Calculated properties

According to optPBE-vdW, Y3ScTe8 (C2) (remark: doubtful: it includes the strain energy of another functional's geometry) has an energy of mixing from ScTe2 and YTe2 in the Immm structure of 7.266 meV/atom.